With rev-vdW-DF2, we obtain for the elementary step Zr(C<sub>2</sub>H<sub>5</sub>)Cl<sub>3</sub>(ads) + H(ads) → ZrCl<sub>3</sub>(ads) + C<sub>2</sub>H<sub>6</sub>(ads) on D023-ZrAl<sub>3</sub>(110) (Al termination) (remark: this method missed its lab check; the saddle is only one stage's, and another may be higher; DFT didn't follow the whole path) an E<sub>act</sub> vs. separately adsorbed reactants of 0.81 eV.
With r2SCAN+rVV10 on rescaled PBEsol geometries, we obtain for adsorbed atomic Cu on the (100) surface of TiN (Fm-3m) (unreconstructed, with the step along [010], on the vicinal (501) surface with terraces 10.5 Å wide, one Cu per 8.4 Å of step, with Cu in the terrace's middle, bonded to 1 N of the terrace and 2 Ti of the terrace) (remark: not checked against measurements) a relative energy ΔE with respect to the most favorable terrace site of 0.01 eV.
Calculations on a near-interface Si vacancy in HfSiO<sub>4</sub>/Si(001) (0.4 Å into the Si from interface 1, the upper (001) face of Si against HfSiO4, at a site bonded to 2 O + 2 Si) with HSE06 (remark: one site in one model; one charge is only metastable; includes a wider rearrangement of the stack; not converged with the cell's size; this method missed its lab check; includes rebonding) yield a ΔQ between the relaxed geometries of charge states 0 and -1 of 20.4 amu^½ Å.
With PBE0-D3(BJ)/SMD//B3LYP-D4, we obtain for the aqueous cleavage of the Si-O bond of Si(OH)3-OH by F⁻ (4 further explicit waters, etchant at 1 mol/L, associative path) (remark: this method missed its lab check) a relative Gibbs energy of the pre-reactive complex (25 °C, separated reactants as zero) of -1.4 kJ/mol, a Gibbs free energy change at 25 °C from the separated reactants to transition state 1 (Si-F bond-forming step) of 37.7 kJ/mol, a Gibbs free energy change for forming the intermediate adduct from the separated reactants at 25 °C of 27.5 kJ/mol, a G<sub>rel</sub> of transition state 2 (H transfer and Si–O bond rupture, 25 °C, zero at the isolated reactants) of 68.8 kJ/mol and a free energy of the product complex with respect to the isolated reactants at 25 °C of 16.9 kJ/mol.
With r2SCAN + Kubo-Greenwood on PBEsol geometries, we obtain for randomly distributed Ru_Ir substitutional defects in iridium (Ir) (Fm-3m, No. 225) (c = 25.0/100 per lattice site, no phonons, direction-averaged) (remark: spin-orbit coupling, which is left out, would probably raise it) a residual (zero-temperature) resistivity of 2.8 μΩ cm and a specific residual resistivity of the defects ρ<sub>0</sub>/c of 0.11 μΩ cm per % of sites.
With HSE06, we obtain for B<sub>4</sub>Co<sub>2</sub>Mo (Immm, No. 71) (remark: not checked against measurements; this method has a lower state, which isn't used) a specific Sharvin conductance, (111) plane of 0.581 ×10¹⁵ S/m² and an average Sharvin conductance per unit area over all plane orientations of 0.512 ×10¹⁵ S/m².
Calculations on a surface Pd atom (bonded to 9 Pd, and to F of the adsorbate; level with the adsorbate-free surface's top heavy atom; one of 6 alike) beside reacted XeF2 (split into Xe (on Pd) and 2 × F (on Pd)) on clean (111) surface of palladium (adsorption density 0.95 nm⁻²) with RPBE ΔSCF on r2SCAN+rVV10 geometries (remark: its lab check passed, but had no case like this; other products may be lower) yield a BE(Pd 3d5/2) relative to the Fermi edge with single-line experimental calibration of 334.79 eV and a palladium 3d5/2 core-electron binding energy shift (ΔCEBE) from the same level in the substrate of -0.29 eV.
With r2SCAN, we obtain for oxygen-vacancy–hydrogen complex near the interface of an amorphous Al<sub>2</sub>O<sub>3</sub> film on amorphous SiO<sub>2</sub> (2.1 Å deep in a-Al<sub>2</sub>O<sub>3</sub>, measured from interface 1) (remark: one site in one model; a metastable level in HSE06; the glass itself may hold the carrier; the same calculation in HSE06 missed its lab check) a trap energy E<sub>T</sub> − E<sub>V</sub> for the +1/0 transition, with respect to the a-Al<sub>2</sub>O<sub>3</sub> valence band of 4.06 eV.
Calculations on the aqueous oxidation of the Si-H bond of Si(GeH3)F2-H (a cluster model of SiGe) by HO2⁻ (3 further explicit waters, etchant at 1 mol/L, multistep oxidation) with ωB97M-V/C-PCM//B3LYP-D4 (remark: this method missed its lab check; the change with temperature is unreliable; probably too high, as this functional overestimates saddles with a long O-O bond) yield a log10 k (Eyring, per bond, k in s⁻¹, 80 °C, 1 M etchant) of 0.1.
With ωB97X-D3(BJ), we obtain for the reactant complex of the gas-phase protolysis ScCp3 + N2H4 → Sc(NH2NH)Cp2 + CpH (multiplicity = 1) a H-C internuclear distance for the bond formed in going from reactants to products of 2.17 Å and a Mayer bond order of the H–C bond formed in the reaction of 0.10.
Calculations on Si–C bond cleavage in the SiC or SiCO cluster model SiF<sub>3</sub>-C(SiH<sub>3</sub>)<sub>3</sub> by F⁻ in aqueous solution (explicit solvation by 3 further H2O, 1 mol dm⁻³ etchant, by an associative mechanism) with LC-ωPBE-D3(BJ)/SMD//B3LYP-D4 (remark: this method missed its lab check; no saddle was found, so a constrained structure stands in for it; in ωB97M-V/SMD it lies below a neighboring minimum, so is no barrier from that side) yield a Gibbs free energy change at 25 °C from the separated reactants to transition state 1 (Si-F bond-forming step) of 41.8 kJ/mol.
With HISS, we obtain for S on N's site in wurtzite AlN (P63mc) (net spin 0 μB at charge +1 and 1 μB at charge 0) a mass-weighted atomic displacement between the relaxed +1 and 0 charge states of 1.87 amu^½ Å and a maximum displacement of any atom between the q = +1 and q = 0 geometries of 0.21 Å.
With HSE06 on r2SCAN geometries, we obtain for an O atom (bonded to 3 Ga at 1.87 to 1.99 Å) in amorphous In-Ga oxide (In:Ga = 1:5) (defect-free, quenched sample 4) (remark: such values missed their lab check; a learned potential made the glass) a ¹⁷O quadrupolar coupling constant C_Q of 3.45 MHz.
With ωB97X-D3(BJ), we obtain for gaseous Hf(OMe)4(py)⁻ (doublet, anion of: tetramethoxo(pyridine)hafnium) a Hirshfeld spin population on the pyridine ligand of 0.95.
Calculations on polar orthorhombic (Pca21) Hf0.5Zr0.5O2 with Pr on 18.8% of the cation sites and compensating vacancies on 4.69% of the O sites (stress-free, one quasi-random Hf13Zr13Pr6O61 cell, uniform polarization reversal through the tetragonal structure) with r2SCAN+rVV10 (remark: not checked against measurements; the polar phase is strongly distorted; the tetragonal structure is distorted; the reversed state isn't stable) yield a barrier to reach the tetragonal phase of 6.7 meV per formula unit.
With PBEsol, we obtain for tetragonal (P42/nmc) Hf0.75Zr0.25O2 with Ge on 3.12% of the cation sites (stress-free, one quasi-random Hf23Zr8GeO64 cell) (remark: the same calculation in r2SCAN+rVV10 missed its lab check; functionals disagree widely) a mean static k value at fixed strain of 60.9, a smallest eigenvalue of the static ε<sub>r</sub> tensor at zero strain change of 19.4, a middle principal static relative permittivity at fixed strain of 79.4 and a highest principal static k value at fixed strain of 83.9.
Calculations on substitutional rhodium in silicon (Si) (uncharged, spin moment 1 μ<sub>B</sub> per defect, 1e20 defects per cm³) with HSE06 (partly with r2SCAN force constants) + T-matrix and Boltzmann transport (remark: the same calculation in r2SCAN missed its lab check; leaves out scattering by the defect's spin or reorientation; rough, as its electronic state depends on the k-points) yield a relative decrease in lattice thermal conductivity κ<sub>L</sub> at 300 K of 76 % and a 300 K thermal resistivity rise due to defects of 18 m K/kW.
With RPBE ΔSCF on r2SCAN+rVV10 geometries, we obtain for a Si atom (bonded to 4 W of the surface) of reacted SiI4 (split into Si (on W) and 4 × I (on W)) on clean (110) surface of tungsten (adsorption density 0.88 nm⁻²) (remark: its lab check passed, but had no case like this; other products may be lower) a BE(Si 2p3/2) relative to the Fermi edge with single-line experimental calibration of 98.16 eV.
Calculations on an O atom (neighbours Ga at 1.85 Å (which has 4 O), In at 2.14 Å (5 O), In at 2.18 Å (5 O); 2.61 Å from the defect) at an O vacancy (charge 0; the missing O was bonded to 3 In and 1 Ga; nearest metals In at 1.5 Å, In at 2.4 Å, Ga at 2.5 Å, In at 2.6 Å and In at 2.8 Å) in amorphous InGaO_x (In/Ga = 3/1) (broadening = 1 eV, energy calibrated to expt. ZnO peak) with r2SCAN with half a core hole (remark: such values missed their lab check; a learned potential made the glass; it may ionize in a larger cell; includes a lasting rearrangement of the glass) yield an O K-edge XAS peak position (5th of 6 peaks) of 540.9 eV and an O K-edge XAS peak position (6th of 6 peaks) of 546.8 eV.
Calculations on Cu<sub>3</sub>Sn (Pmmn, No. 59) (Strukturbericht D0_a, b < c < a setting, stretched along [001] under uniaxial stress) with r2SCAN yield an E (small strain) of 90 GPa.
Calculations on tin-site iron in rutile tin dioxide (P4<sub>2</sub>/mnm, No. 136) (N↑ − N↓ equivalent to 4 μB at q = 0 and 5 μB at q = -1) with DD-r2SCAN (remark: such values missed their lab check) yield a Franck–Condon relaxation energy in charge state 0 after a vertical transition from charge state -1 of 0.79 eV, a Huang–Rhys factor for lattice relaxation after the charge-state change -1 → 0, evaluated in charge state 0 of 15, an effective harmonic phonon energy of the q = 0 potential energy curve in the 0/-1 configuration coordinate diagram of 44 meV, a Franck–Condon relaxation energy in charge state -1 after a vertical transition from charge state 0 of 1.01 eV, a Huang–Rhys factor for lattice relaxation after the charge-state change 0 → -1, evaluated in charge state -1 of 18 and an effective harmonic phonon energy of the q = -1 potential energy curve in the 0/-1 configuration coordinate diagram of 49 meV.
Calculations on a defect pair of boron-site magnesium and boron-site carbon in c-boron nitride (charge +1, spin 1/2, about Cs symmetry, nucleus: N with 4 B at 1.55 to 1.57 Å, 2.33 Å from the atom with the most spin) with r2SCAN on HSE06 geometries (remark: in a test radical the isotropic part was over 25% off the all-electron value) yield an isotropic part of the nitrogen-14 hyperfine tensor of 5.46 MHz and an axial part b of the ¹⁴N hyperfine interaction (A∥ = a<sub>iso</sub> + 2b) of 3.67 MHz.
Calculations on gaseous Ni(dmap) (name: (1-dimethylamino-2-propoxo)nickel) with G0W0@ωB97X-D3(BJ)//ωB97X-D3(BJ) (remark: not checked against measurements) yield an E<sub>B</sub> of occupied level 31 (numbered from the HOMO, degenerate levels grouped) of 23.7 eV, an E<sub>B</sub> of occupied level 32 (numbered from the HOMO, degenerate levels grouped) of 28.2 eV and an E<sub>B</sub> of occupied level 33 (numbered from the HOMO, degenerate levels grouped) of 29.4 eV.
Calculations on a C atom (in C6H18N3Si; bonded to 3 H and N; C-N 1.50 Å; one of 4 alike) of reacted SiH(NMe2)3 (split into C6H18N3Si (on N and Si) and H (on N)) on bare β-Si3N4(0001) (coverage 0.67 per nm²) with r2SCAN+rVV10 (remark: the surface is metastable, as it has a lower form; other products may be lower) yield a minimum bond distance r<sub>min</sub>(C–H) of 1.08 Å, a longest C–H bond length of 1.09 Å and a Δz above the uppermost heavy atom of the adsorbate-free surface of 1.7 Å.